Calculated properties

Within r2SCAN+U, FeTcO3 (Pnma) is found to have a ρ_calc of 6.35 g/cm^3 and an E_compound − E_competing phases of 37 meV/atom.
Within r²SCAN, CsAlO2 (Fd-3m) is found to have an incompressibility of 102 GPa.